Relaxed structures from a DFT study of interstitial O near the interface of amorphous La2O3 on amorphous SiO2

They can include metastable forms and reference structures, such as a clean host or a free molecule. Learned potentials proposed many of the starting structures, and made any amorphous part.

A periodic cell (La36O125Si35, charge +1, net moment 1 μB), relaxed in r2SCAN:
196
Lattice="11 0 0 0 11 0 0 0 26.0342" pbc="T T T"
O 4.578 5.759 0.034
La 4.924 10.447 0.034
Si 1.369 3.876 0.069
O 5.732 8.092 0.273
O 0.946 8.188 0.348
La 1.349 0.846 0.468
O 7.421 10.821 0.569
La 8.73 2.961 0.747
O 9.982 0.421 0.811
O 2.744 3.332 0.821
O 0.129 3.296 0.941
La 10.348 6.417 0.866
O 3.049 10.453 1.099
La 2.824 7.04 1.371
O 6.08 3.238 1.531
O 8.786 4.973 2.162
La 7.263 8.97 2.436
O 5.413 10.554 2.438
O 0.926 6.096 2.568
O 9.55 8.35 2.598
O 8.61 2.014 2.838
La 6.467 5.289 2.754
O 4.115 5.73 2.931
O 1.302 0.865 2.961
La 10.059 0.007 3.277
La 2.739 3.829 3.285
La 6.366 1.532 3.412
O 2.741 8.304 3.394
La 3.193 10.611 3.461
O 6.441 7.456 3.993
O 4.026 2.166 4.106
La 9.655 3.898 4.167
La 0.214 7.564 4.198
O 7.933 10.271 4.361
O 6.945 3.971 4.523
O 1.004 3.673 4.817
La 4.058 7.133 4.938
O 10.136 1.646 5.027
O 0.293 9.812 5.027
O 3.593 4.923 5.615
O 9.996 5.791 5.601
La 1.283 1.501 5.71
O 6.259 1.315 5.798
La 7.522 8.478 6.026
O 1.822 7.36 6.076
O 3.008 10.702 6.07
La 5.321 3.444 6.174
La 8.465 0.97 6.419
La 1.426 5.115 6.716
O 5.381 8.147 6.786
La 1.364 9.399 7.078
O 8.729 3.039 7.586
O 7.418 10.27 7.616
La 4.981 10.613 7.556
O 1.579 2.779 7.652
O 10.672 0.232 7.83
La 8.779 5.564 7.763
O 8.916 7.889 7.845
O 6.205 4.918 8.03
O 5.015 1.992 8.301
O 10.89 5.152 8.557
O 3.108 9.301 8.635
O 2.857 5.442 8.866
La 4.811 6.826 8.917
La 10.622 2.613 9.085
La 9.289 9.819 9.208
La 7.027 2.946 9.279
La 3.199 3.022 9.343
O 5.073 9.261 9.691
O 8.869 1.34 10.059
O 8.499 4.6 10.107
La 1.02 5.976 10.388
O 0.203 8.777 10.539
O 2.463 1.23 10.749
O 1.101 3.675 10.692
La 2.589 9.911 10.897
O 3.191 7.147 10.96
O 6.081 6.638 11.075
O 8.412 9.799 11.436
O 4.135 3.771 11.527
O 6.473 2.347 11.566
La 6.197 8.848 11.768
O 3.659 8.072 12.012
La 8.008 5.397 12.112
La 8.475 1.136 12.26
Si 5.362 3.146 12.41
O 4.732 10.637 12.4
La 1.948 2.599 12.538
O 10.637 6.278 12.599
La 10.229 8.794 12.694
La 4.252 6.01 12.895
O 10.993 1.493 13.039
O 1.458 9.825 13.108
O 8.794 3.386 13.227
O 6.011 4.421 13.16
O 1.894 5.044 13.188
O 4.568 2.122 13.436
O 8.177 7.611 13.382
Si 4.691 0.507 13.729
Si 0.526 5.645 13.812
O 5.694 7.656 13.954
O 9.492 10.713 14.039
O 3.307 0.24 14.536
Si 10.578 0.823 14.474
O 6.078 0.307 14.591
Si 7.148 7.74 14.64
Si 2.007 10.255 14.553
Si 9.401 3.518 14.71
O 10.684 4.539 14.662
O 0.914 6.867 14.872
O 0.843 0.159 15.277
O 9.9 2.079 15.3
O 3.473 6.366 15.42
O 2.459 8.925 15.374
O 7.359 9.156 15.414
O 8.229 4.095 15.688
Si 2.18 7.387 15.739
O 7.469 6.602 15.751
Si 6.686 10.527 15.897
O 5.619 4.817 16.156
Si 7.224 5.149 16.387
Si 4.204 5.441 16.607
O 7.786 0.423 16.675
O 5.44 10.247 16.892
O 3.101 4.312 16.964
O 2.043 7.339 17.355
O 0.947 2.911 17.736
O 4.447 6.439 17.854
Si 8.268 1.152 18.03
O 7.56 5.152 17.983
O 9.877 1.341 18.113
O 7.538 2.586 18.193
Si 2.365 3.538 18.184
Si 3.291 7.451 18.406
Si 5.166 9.886 18.438
O 3.875 8.934 18.516
O 3.387 2.372 18.625
Si 10.734 2.557 18.76
O 9.731 3.828 18.933
Si 8.109 3.934 18.9
O 6.496 9.154 19.057
O 4.83 0.238 19.264
O 7.851 0.332 19.349
O 1.967 4.537 19.406
Si 3.753 1.311 19.786
O 2.833 6.955 19.847
Si 7.587 9.901 20.008
O 0.361 2.173 20.215
O 9.029 9.189 20.249
O 2.422 0.532 20.274
O 7.572 4.054 20.42
Si 2.51 5.54 20.548
O 4.385 2.18 21.007
Si 1.089 1.002 21.079
O 3.861 4.846 21.099
O 0.333 8.204 21.218
O 0.028 10.798 21.162
Si 10.249 9.4 21.322
O 6.816 10.121 21.408
O 1.491 5.926 21.759
Si 4.381 3.54 21.876
Si 7.431 3.802 22
Si 1.337 7.479 22.265
O 2.867 8.082 22.268
O 5.86 3.84 22.425
O 1.615 1.531 22.522
O 8.006 2.347 22.471
O 8.142 4.988 22.818
O 9.553 9.396 22.772
Si 6.312 10.065 22.905
O 4.76 9.668 23.138
O 3.462 3.34 23.2
Si 3.877 8.342 23.481
O 6.393 0.524 23.605
Si 2.439 2.171 23.766
O 4.912 7.161 23.845
O 0.822 7.763 23.772
O 7.178 8.998 23.756
Si 7.577 1.63 23.871
O 9.011 7.105 24.044
Si 8.763 8.681 23.957
Si 8.326 5.646 24.28
O 8.827 0.837 24.556
O 1.338 2.941 24.704
O 3.372 1.313 24.775
O 0.977 10.334 24.758
O 7.016 2.69 24.922
O 3.047 8.645 24.859
O 6.89 5.926 25.025
Si 1.341 8.815 24.958
O 9.245 4.853 25.296
Si 5.549 6.811 25.324
O 9.195 9.289 25.392
La 4.882 3.483 25.663
O 1.389 5.453 25.909
Si 8.857 10.822 25.871

A periodic cell (La36O125Si35, charge -1, net moment 1 μB), relaxed in r2SCAN:
196
Lattice="11 0 0 0 11 0 0 0 26.0342" pbc="T T T"
O 4.605 5.737 0.044
Si 1.371 3.882 0.078
La 4.868 10.461 0.107
O 5.695 8.1 0.262
O 0.939 8.175 0.379
La 1.3 0.874 0.502
O 7.377 10.819 0.556
O 9.939 0.412 0.841
La 8.71 2.976 0.85
O 0.109 3.289 0.897
O 2.716 3.3 0.852
La 10.333 6.392 0.991
O 2.987 10.499 1.137
La 2.828 7.004 1.44
O 6.107 3.172 1.532
O 8.763 4.907 2.28
La 7.204 8.915 2.404
O 5.372 10.542 2.448
O 9.461 8.2 2.56
O 0.93 6.144 2.663
La 6.412 5.234 2.773
O 8.582 1.965 2.89
O 4.053 5.595 2.944
O 1.258 0.933 2.952
La 10.039 10.995 3.329
La 2.603 3.73 3.386
O 3.001 8.31 3.356
La 6.378 1.438 3.509
La 3.096 10.612 3.535
O 6.42 7.389 3.954
O 4.037 2.126 4.167
La 10.992 7.458 4.328
O 7.885 10.159 4.325
La 9.413 3.791 4.504
O 6.828 3.906 4.529
O 0.857 3.586 4.924
O 0.399 9.748 4.881
La 4.03 7.048 4.963
O 10.008 1.494 5.123
O 3.49 4.796 5.61
O 9.903 5.758 5.67
O 6.355 1.263 5.876
La 1.159 1.414 5.919
O 1.791 7.272 5.991
La 7.526 8.457 5.957
O 2.942 10.68 6.131
La 5.229 3.354 6.167
La 8.535 0.882 6.726
La 1.355 5.077 6.757
O 5.355 8.102 6.752
La 1.229 9.266 7.078
O 9.506 8.149 7.302
O 8.764 3.157 7.422
La 4.93 10.513 7.55
O 10.794 0.165 7.666
O 7.361 10.066 7.684
O 1.474 2.814 7.757
O 6.145 4.936 8.1
La 8.82 5.899 8.083
O 4.917 1.929 8.245
O 10.906 5.313 8.648
O 3.065 9.095 8.612
O 2.849 5.415 8.843
La 4.693 6.818 8.961
La 6.981 2.964 9.117
La 10.52 2.858 9.194
La 9.32 9.496 9.226
La 3.164 2.975 9.373
O 4.985 9.264 9.709
O 8.789 1.341 9.829
O 8.637 4.338 10.057
O 8.484 7.375 10.092
La 1.173 6.103 10.492
O 0.354 8.835 10.521
O 1.144 3.697 10.74
O 2.566 1.18 10.831
La 2.693 9.768 10.909
O 5.886 6.597 11.093
O 3.09 7.311 11.195
O 6.476 2.446 11.432
O 4.101 3.821 11.524
La 6.455 8.809 11.547
O 8.482 9.985 11.475
La 8.058 5.577 11.832
La 8.516 1.262 12.091
Si 5.39 3.219 12.342
O 4.887 10.501 12.386
La 2.012 2.594 12.548
O 10.697 6.358 12.633
La 10.239 8.834 12.639
La 4.247 6.127 12.793
O 10.981 1.512 12.916
O 8.842 3.525 13.131
O 6.019 4.489 13.1
O 1.537 9.721 13.11
O 1.916 5.057 13.247
O 4.658 2.085 13.314
O 8.177 7.681 13.346
Si 4.777 0.476 13.639
Si 0.557 5.696 13.842
O 5.68 7.792 13.833
O 9.505 10.752 14.007
O 3.363 0.242 14.424
Si 10.578 0.882 14.372
Si 2.047 10.287 14.515
O 6.108 0.356 14.6
Si 9.399 3.603 14.626
Si 7.113 7.798 14.568
O 10.674 4.632 14.704
O 0.955 6.918 14.913
O 0.894 0.267 15.155
O 9.914 2.15 15.193
O 3.521 6.465 15.441
O 7.354 9.166 15.424
O 2.464 9.014 15.453
O 8.213 4.114 15.64
O 7.38 6.625 15.671
Si 2.21 7.458 15.766
Si 6.7 10.552 15.88
O 5.605 4.811 16.167
Si 7.212 5.172 16.326
Si 4.213 5.49 16.596
O 7.796 0.431 16.693
O 3.082 4.381 16.95
O 5.447 10.277 16.88
O 2.071 7.381 17.387
O 0.971 2.932 17.736
O 7.58 5.189 17.93
O 4.47 6.453 17.876
Si 8.279 1.188 18.025
O 9.89 1.38 18.093
O 7.552 2.625 18.178
Si 2.374 3.596 18.174
Si 3.325 7.476 18.426
Si 5.187 9.928 18.426
O 3.914 8.957 18.543
O 3.417 2.447 18.621
Si 10.745 2.594 18.744
O 9.751 3.873 18.894
Si 8.126 3.982 18.864
O 6.525 9.218 19.053
O 4.836 0.287 19.238
O 7.877 0.397 19.37
O 1.96 4.588 19.399
Si 3.768 1.364 19.767
O 2.864 6.986 19.87
Si 7.597 9.966 20.023
O 2.425 0.593 20.238
O 0.349 2.21 20.211
O 9.034 9.243 20.264
O 7.625 4.093 20.402
Si 2.51 5.573 20.556
O 4.407 2.205 20.998
Si 1.099 1.046 21.07
O 3.847 4.857 21.107
O 0.319 8.232 21.238
O 0.052 10.829 21.159
Si 10.253 9.444 21.342
O 6.806 10.175 21.411
O 1.484 5.96 21.759
Si 4.404 3.562 21.878
Si 7.466 3.824 21.987
Si 1.326 7.508 22.289
O 2.846 8.126 22.279
O 5.889 3.891 22.373
O 1.637 1.567 22.508
O 8.007 2.356 22.462
O 8.189 4.984 22.827
O 9.555 9.455 22.786
Si 6.302 10.101 22.915
O 4.753 9.689 23.127
O 3.508 3.338 23.207
Si 3.856 8.38 23.498
O 6.383 0.56 23.607
O 7.173 9.016 23.731
Si 2.457 2.19 23.773
O 4.862 7.173 23.85
O 0.817 7.771 23.795
Si 7.574 1.661 23.883
O 9.016 7.131 23.977
Si 8.758 8.704 23.952
Si 8.338 5.678 24.285
O 8.811 0.846 24.564
O 1.362 2.989 24.681
O 3.362 1.312 24.778
O 0.935 10.332 24.784
O 7.019 2.738 24.913
O 3.031 8.691 24.871
O 6.888 5.989 24.974
Si 1.32 8.821 25.002
O 9.218 4.91 25.349
Si 5.529 6.816 25.317
O 9.164 9.299 25.395
La 4.87 3.444 25.74
Si 8.821 10.831 25.884
O 1.401 5.459 25.96

A periodic cell (La36O125Si35, charge +2, net moment 2 μB), relaxed in r2SCAN:
196
Lattice="11 0 0 0 11 0 0 0 26.0342" pbc="T T T"
La 4.924 10.428 0.021
Si 1.42 3.864 0.1
O 4.659 5.748 0.09
O 5.795 8.089 0.276
O 0.978 8.154 0.385
La 1.393 0.829 0.494
O 7.46 10.862 0.621
La 8.787 2.96 0.671
O 10.035 0.411 0.804
La 10.404 6.362 0.83
O 2.781 3.314 0.871
O 0.159 3.344 0.979
O 3.069 10.441 1.133
La 2.862 6.989 1.385
O 6.092 3.202 1.515
O 8.786 5.003 2.114
La 7.28 8.92 2.379
O 5.435 10.504 2.405
O 0.961 6.004 2.591
O 9.571 8.401 2.646
O 8.701 2.035 2.753
La 6.49 5.234 2.753
O 4.122 5.657 2.963
O 1.386 0.872 3.05
La 6.491 1.472 3.247
La 2.76 3.781 3.337
La 10.083 10.97 3.271
O 2.764 8.27 3.407
La 3.246 10.569 3.502
O 6.452 7.429 3.975
La 9.729 3.898 4.081
O 4.21 2.117 4.221
La 0.227 7.534 4.186
O 7.919 10.377 4.289
O 7.034 3.856 4.511
O 1.043 3.605 4.831
La 4.075 7.111 4.949
O 10.062 1.649 5.009
O 0.248 9.766 5.064
O 5.905 1.14 5.596
O 3.616 4.87 5.617
O 10.056 5.756 5.583
La 1.176 1.419 5.802
La 7.502 8.575 5.978
O 1.838 7.332 6.08
O 2.901 10.67 6.117
La 5.374 3.5 6.177
La 8.393 1.084 6.379
La 1.424 5.079 6.723
O 5.357 8.223 6.743
La 1.296 9.301 7.113
O 7.362 10.382 7.535
O 8.625 3.086 7.568
La 4.883 10.585 7.559
O 10.511 0.372 7.718
O 1.535 2.769 7.69
La 8.777 5.625 7.732
O 8.904 7.97 7.762
O 6.214 5.005 7.989
O 5.065 2.058 8.224
O 10.879 5.178 8.544
O 3.06 9.242 8.641
O 2.853 5.417 8.867
La 4.789 6.841 8.936
La 10.558 2.672 9.094
La 9.226 9.909 9.179
La 3.188 2.999 9.337
La 6.997 3.028 9.322
O 5.045 9.268 9.681
O 8.823 1.385 10.059
O 8.513 4.653 10.096
La 1.032 5.939 10.406
O 0.167 8.923 10.464
O 2.479 1.229 10.743
O 1.089 3.662 10.678
La 2.555 9.912 10.908
O 3.167 7.153 10.97
O 6.065 6.647 11.053
O 8.369 9.827 11.398
O 4.114 3.779 11.519
O 6.441 2.349 11.571
La 6.175 8.857 11.782
O 3.65 8.078 12.011
La 7.997 5.429 12.124
La 8.435 1.153 12.271
Si 5.335 3.157 12.414
O 4.726 10.649 12.405
La 1.94 2.597 12.547
O 10.629 6.315 12.588
La 10.2 8.831 12.649
La 4.229 6.018 12.917
O 10.987 1.489 13.023
O 5.993 4.435 13.149
O 1.432 9.805 13.104
O 8.778 3.402 13.205
O 1.868 5.056 13.154
O 4.54 2.136 13.44
O 8.159 7.64 13.364
Si 4.669 0.518 13.736
Si 0.511 5.665 13.803
O 5.686 7.65 13.948
O 9.469 10.72 14.011
O 3.269 0.25 14.514
Si 10.56 0.823 14.458
Si 1.982 10.248 14.55
O 6.049 0.325 14.608
O 10.667 4.549 14.635
Si 7.14 7.752 14.638
Si 9.386 3.527 14.693
O 0.911 6.865 14.876
O 0.812 0.148 15.266
O 9.88 2.084 15.273
O 3.462 6.367 15.427
O 2.451 8.926 15.37
O 7.338 9.17 15.402
O 8.216 4.101 15.67
O 7.476 6.607 15.736
Si 2.171 7.39 15.749
Si 6.669 10.537 15.907
O 5.615 4.834 16.153
Si 7.221 5.158 16.382
Si 4.199 5.448 16.618
O 7.783 0.423 16.675
O 5.432 10.245 16.908
O 3.101 4.316 16.976
O 2.038 7.35 17.364
O 0.947 2.917 17.746
O 4.441 6.447 17.863
Si 8.271 1.151 18.031
O 7.564 5.153 17.975
O 9.879 1.347 18.108
O 7.537 2.585 18.188
Si 2.368 3.537 18.195
Si 3.285 7.456 18.421
O 3.873 8.936 18.54
Si 5.167 9.885 18.457
O 3.391 2.368 18.628
Si 10.733 2.559 18.767
O 9.726 3.827 18.945
Si 8.104 3.932 18.895
O 6.5 9.154 19.071
O 4.838 0.24 19.283
O 7.864 0.329 19.352
O 1.977 4.527 19.426
Si 3.76 1.315 19.794
O 2.821 6.954 19.86
Si 7.593 9.903 20.017
O 0.361 2.173 20.223
O 2.431 0.539 20.292
O 9.031 9.187 20.28
O 7.552 4.047 20.413
Si 2.508 5.539 20.563
O 4.388 2.19 21.015
Si 1.093 1.007 21.087
O 3.862 4.859 21.131
O 0.036 10.8 21.172
O 0.338 8.206 21.257
Si 10.257 9.406 21.342
O 6.818 10.134 21.417
O 1.487 5.919 21.777
Si 4.386 3.545 21.888
Si 7.43 3.797 21.993
Si 1.343 7.468 22.292
O 2.879 8.059 22.3
O 5.865 3.84 22.446
O 1.612 1.53 22.541
O 8.004 2.337 22.465
O 8.159 4.983 22.799
O 9.573 9.423 22.802
Si 6.321 10.05 22.913
O 3.474 3.327 23.222
O 4.774 9.645 23.17
Si 3.896 8.312 23.505
O 6.407 0.503 23.633
Si 2.451 2.154 23.778
O 0.841 7.746 23.808
O 7.191 8.976 23.753
Si 7.584 1.621 23.865
O 4.93 7.13 23.874
O 9.045 7.109 24.038
Si 8.777 8.683 23.964
Si 8.365 5.645 24.252
O 8.839 0.849 24.575
O 1.366 2.916 24.749
O 3.388 1.294 24.789
O 1.012 10.311 24.808
O 7.029 2.693 24.911
O 3.077 8.616 24.895
O 6.942 5.915 25.027
Si 1.37 8.789 24.994
O 9.308 4.848 25.249
Si 5.605 6.799 25.338
O 9.179 9.286 25.415
La 4.902 3.479 25.628
O 1.466 5.438 25.909
Si 8.881 10.829 25.886

A periodic cell (La36O125Si35), relaxed in r2SCAN:
196
Lattice="11 0 0 0 11 0 0 0 26.0342" pbc="T T T"
La 4.918 10.447 0.039
Si 1.36 3.882 0.07
O 5.716 8.09 0.245
O 0.941 8.204 0.327
La 1.353 0.847 0.475
O 7.419 10.832 0.55
O 9.982 0.426 0.797
La 8.726 2.976 0.756
O 2.739 3.339 0.816
O 0.125 3.285 0.935
La 10.33 6.447 0.885
O 3.037 10.422 1.078
La 2.811 7.049 1.365
O 6.08 3.272 1.53
O 8.796 4.976 2.155
La 7.27 8.987 2.433
O 5.405 10.569 2.411
O 0.914 6.1 2.564
O 9.539 8.299 2.559
O 8.615 2.035 2.839
La 6.49 5.327 2.78
O 1.317 0.867 2.933
O 4.126 5.756 2.901
La 10.069 0.023 3.277
La 2.778 3.851 3.289
La 6.368 1.548 3.412
O 2.707 8.298 3.384
La 3.197 10.599 3.465
O 6.427 7.492 3.986
O 4.015 2.156 4.112
La 9.703 3.911 4.157
La 0.227 7.573 4.215
O 7.928 10.281 4.315
O 6.959 4.046 4.532
O 1.049 3.686 4.811
La 4.04 7.157 4.946
O 10.188 1.669 5.011
O 0.247 9.823 4.979
O 3.62 4.934 5.591
O 10.026 5.777 5.594
O 6.358 1.435 5.733
La 1.348 1.511 5.681
La 7.495 8.5 6.029
O 3.002 10.653 5.987
O 1.823 7.357 6.094
La 5.351 3.458 6.197
La 8.506 0.982 6.408
La 1.472 5.108 6.742
O 5.331 8.155 6.768
La 1.315 9.431 7.101
O 7.432 10.282 7.549
O 8.775 3.026 7.611
O 1.591 2.744 7.653
La 4.922 10.481 7.714
La 8.811 5.547 7.754
O 8.893 7.876 7.824
O 10.598 0.215 7.863
O 6.296 4.918 8.013
O 5.045 2 8.32
O 10.92 5.143 8.56
O 2.905 9.762 8.687
O 2.882 5.377 8.875
La 4.948 6.783 8.967
La 10.633 2.579 9.096
La 9.193 9.802 9.214
La 7.054 2.93 9.296
La 3.201 2.971 9.37
O 5.539 8.998 9.598
O 8.851 1.341 10.09
O 8.513 4.601 10.12
La 1.042 5.947 10.395
O 0.153 8.772 10.563
O 1.081 3.67 10.719
O 2.426 1.263 10.838
O 3.206 7.176 10.879
La 2.446 9.925 10.893
O 6.067 6.516 11.159
O 8.43 9.823 11.484
O 6.488 2.391 11.6
O 4.131 3.774 11.55
La 6.208 8.85 11.718
O 3.672 8.112 11.923
La 7.991 5.362 12.134
La 8.467 1.124 12.293
O 4.762 10.662 12.341
Si 5.352 3.158 12.446
La 1.937 2.627 12.582
O 10.612 6.27 12.621
La 10.188 8.775 12.719
La 4.263 6.043 12.855
O 10.995 1.47 13.07
O 5.981 4.415 13.236
O 1.897 5.087 13.169
O 1.399 9.755 13.163
O 8.8 3.365 13.267
O 4.556 2.112 13.45
O 8.145 7.58 13.396
Si 4.688 0.491 13.69
Si 0.525 5.651 13.814
O 5.651 7.648 13.998
O 9.486 10.708 14.096
O 3.304 0.192 14.489
Si 10.584 0.809 14.507
O 6.067 0.29 14.575
Si 7.114 7.731 14.646
Si 1.995 10.225 14.571
Si 9.426 3.509 14.736
O 10.725 4.511 14.666
O 0.907 6.859 14.895
O 0.859 0.155 15.31
O 9.925 2.076 15.34
O 3.47 6.344 15.429
O 2.469 8.91 15.411
O 7.351 9.146 15.423
O 8.267 4.11 15.718
Si 2.183 7.368 15.749
O 7.452 6.605 15.773
Si 6.678 10.522 15.882
O 5.632 4.789 16.186
Si 7.232 5.149 16.399
Si 4.213 5.425 16.606
O 7.774 0.432 16.658
O 5.437 10.255 16.893
O 3.109 4.295 16.971
O 2.042 7.312 17.368
O 0.949 2.898 17.739
O 4.453 6.424 17.856
Si 8.262 1.152 18.014
O 7.571 5.16 17.997
O 9.872 1.331 18.117
O 7.541 2.591 18.186
Si 2.365 3.529 18.188
Si 3.298 7.435 18.405
Si 5.163 9.878 18.432
O 3.876 8.921 18.509
O 3.383 2.362 18.638
Si 10.734 2.545 18.76
O 9.736 3.82 18.936
Si 8.114 3.933 18.9
O 6.492 9.145 19.056
O 4.823 0.224 19.27
O 7.834 0.331 19.328
O 1.961 4.532 19.405
Si 3.751 1.298 19.794
O 2.847 6.944 19.85
Si 7.584 9.903 19.996
O 0.361 2.162 20.214
O 9.029 9.195 20.228
O 2.42 0.519 20.282
O 7.576 4.05 20.419
Si 2.51 5.532 20.547
O 4.387 2.166 21.014
Si 1.087 0.996 21.086
O 3.858 4.831 21.094
O 0.32 8.196 21.2
O 0.026 10.792 21.167
Si 10.242 9.396 21.312
O 6.827 10.132 21.4
O 1.489 5.926 21.753
Si 4.381 3.53 21.878
Si 7.432 3.802 21.999
O 2.854 8.096 22.241
Si 1.33 7.482 22.253
O 5.86 3.838 22.417
O 1.614 1.534 22.522
O 8.009 2.349 22.465
O 8.14 4.991 22.812
O 9.535 9.387 22.755
Si 6.302 10.084 22.892
O 4.747 9.688 23.092
O 3.46 3.337 23.198
Si 3.87 8.362 23.45
O 6.381 0.543 23.587
Si 2.436 2.173 23.772
O 4.914 7.187 23.801
O 0.813 7.773 23.754
O 7.163 9.021 23.752
Si 7.573 1.636 23.868
Si 8.745 8.689 23.95
O 8.978 7.113 24.032
Si 8.307 5.65 24.278
O 8.823 0.832 24.534
O 1.334 2.948 24.699
O 0.971 10.347 24.733
O 3.369 1.313 24.776
O 3.041 8.658 24.826
O 7.016 2.697 24.916
Si 1.336 8.829 24.941
O 6.858 5.916 25.002
O 9.228 4.868 25.297
Si 5.523 6.818 25.291
O 9.191 9.296 25.378
La 4.882 3.499 25.68
O 1.371 5.457 25.907
Si 8.856 10.83 25.859
O 4.524 5.774 26.003

A periodic cell (La36O125Si35), relaxed in r2SCAN:
196
Lattice="11 0 0 0 11 0 0 0 26.0342" pbc="T T T"
Si 1.377 3.906 0.087
O 4.627 5.777 0.108
La 4.878 10.49 0.069
O 5.724 8.138 0.269
O 0.925 8.198 0.377
La 1.31 0.894 0.478
O 7.382 10.862 0.563
O 9.939 0.457 0.835
La 8.719 2.995 0.863
O 0.119 3.319 0.917
O 2.725 3.333 0.865
La 10.332 6.411 0.974
O 3.006 10.533 1.121
La 2.819 7.06 1.432
O 6.076 3.206 1.527
O 8.746 4.909 2.304
La 7.219 8.973 2.41
O 5.382 10.586 2.447
O 9.472 8.201 2.543
La 6.382 5.282 2.736
O 0.925 6.171 2.671
O 8.531 1.986 2.932
O 1.248 0.929 2.959
O 4.021 5.633 2.968
La 10.059 0.009 3.293
O 3.013 8.36 3.341
La 6.308 1.537 3.427
La 2.535 3.835 3.381
La 3.116 10.644 3.507
O 6.399 7.428 3.905
O 3.932 2.197 4.207
La 10.924 7.433 4.33
O 7.983 10.083 4.415
O 6.758 3.888 4.491
La 9.303 3.861 4.55
O 0.32 9.71 4.909
O 0.778 3.799 4.984
La 4.047 7.109 4.95
O 10.087 1.542 5.052
O 9.27 6.072 5.578
O 3.551 4.868 5.656
O 6.282 1.178 5.819
La 1.202 1.483 5.86
La 7.657 8.252 5.903
O 1.775 7.294 6.009
O 2.937 10.662 6.117
La 5.213 3.347 6.159
La 8.546 0.773 6.525
O 5.483 7.981 6.744
La 1.524 5.104 6.857
La 1.121 9.282 7.043
La 5.043 10.567 7.34
O 8.775 3.044 7.363
O 9.805 8.237 7.42
O 10.812 0.296 7.647
O 7.436 10.028 7.645
O 1.597 2.802 7.732
O 6.122 4.848 8.111
O 4.98 1.85 8.234
La 8.879 6.001 8.176
O 10.954 5.3 8.638
O 3.453 9.025 8.727
O 2.925 5.34 8.89
La 4.807 6.674 8.905
La 10.558 2.768 9.089
La 7.063 2.898 9.076
La 9.324 9.62 9.254
La 3.23 2.862 9.406
O 4.686 9.261 9.527
O 8.869 1.315 9.91
O 8.657 4.366 10.027
O 8.353 7.46 10.04
La 1.222 5.967 10.56
O 0.346 8.93 10.553
O 1.162 3.601 10.71
O 2.585 1.117 10.87
La 2.62 9.737 10.993
O 5.873 6.549 11.097
O 3.046 7.299 11.259
O 6.503 2.487 11.401
O 4.085 3.8 11.547
La 6.498 8.73 11.537
O 8.45 9.974 11.524
La 8.031 5.484 11.868
La 8.52 1.249 12.151
Si 5.396 3.204 12.334
O 4.942 10.463 12.326
La 2.012 2.555 12.571
O 10.657 6.328 12.633
La 10.224 8.817 12.669
La 4.232 6.109 12.822
O 10.984 1.494 12.944
O 6.017 4.468 13.11
O 1.506 9.692 13.148
O 8.847 3.511 13.157
O 1.875 5.036 13.201
O 4.695 2.035 13.281
O 8.13 7.658 13.302
Si 4.814 0.425 13.593
Si 0.534 5.68 13.842
O 5.662 7.791 13.821
O 9.543 10.717 14.049
O 3.393 0.186 14.362
Si 10.602 0.863 14.406
Si 2.062 10.266 14.536
O 6.133 0.305 14.567
Si 7.096 7.78 14.558
Si 9.403 3.585 14.658
O 10.674 4.619 14.726
O 0.958 6.909 14.89
O 0.941 0.281 15.175
O 9.92 2.13 15.212
O 3.511 6.439 15.435
O 7.363 9.136 15.422
O 2.475 8.994 15.466
O 7.379 6.589 15.633
O 8.208 4.087 15.656
Si 2.205 7.436 15.768
Si 6.71 10.528 15.876
O 5.596 4.795 16.165
Si 7.202 5.153 16.329
Si 4.204 5.47 16.603
O 7.796 0.425 16.682
O 3.072 4.363 16.949
O 5.453 10.265 16.871
O 2.06 7.354 17.384
O 0.956 2.931 17.736
O 7.57 5.186 17.928
O 4.46 6.442 17.873
Si 8.268 1.183 18.023
O 9.878 1.376 18.096
O 7.54 2.621 18.182
Si 2.358 3.591 18.181
Si 3.317 7.469 18.423
Si 5.179 9.922 18.42
O 3.902 8.951 18.517
O 3.399 2.445 18.635
Si 10.732 2.59 18.748
O 9.738 3.869 18.899
Si 8.114 3.98 18.869
O 6.511 9.209 19.058
O 4.821 0.281 19.228
O 7.86 0.387 19.362
O 1.946 4.596 19.395
Si 3.761 1.359 19.775
O 2.86 6.991 19.871
Si 7.585 9.959 20.024
O 0.344 2.209 20.212
O 2.422 0.59 20.261
O 9.025 9.243 20.274
O 7.61 4.105 20.406
Si 2.503 5.575 20.552
O 4.412 2.202 21.003
Si 1.09 1.049 21.077
O 3.843 4.855 21.09
O 0.324 8.239 21.237
O 0.041 10.834 21.172
Si 10.249 9.444 21.345
O 6.795 10.176 21.413
O 1.487 5.965 21.764
Si 4.401 3.567 21.869
Si 7.456 3.844 21.991
Si 1.329 7.514 22.287
O 2.854 8.127 22.288
O 5.879 3.904 22.385
O 1.62 1.583 22.516
O 7.997 2.378 22.47
O 8.177 5.006 22.835
O 9.558 9.443 22.795
Si 6.304 10.105 22.92
O 3.499 3.356 23.201
O 4.756 9.693 23.157
Si 3.856 8.382 23.512
O 6.387 0.564 23.616
O 7.175 9.019 23.738
Si 2.449 2.211 23.767
O 0.816 7.783 23.793
Si 7.569 1.678 23.886
O 4.858 7.174 23.88
O 9.016 7.138 24.036
Si 8.759 8.713 23.968
Si 8.331 5.681 24.299
O 8.816 0.871 24.557
O 1.366 3.01 24.695
O 3.36 1.336 24.776
O 0.936 10.35 24.784
O 7.01 2.743 24.93
O 3.026 8.699 24.883
O 6.881 5.982 24.997
Si 1.315 8.835 24.995
Si 5.542 6.842 25.344
O 9.21 4.902 25.36
O 9.162 9.329 25.405
La 4.863 3.49 25.702
Si 8.823 10.864 25.878
O 1.407 5.484 25.968
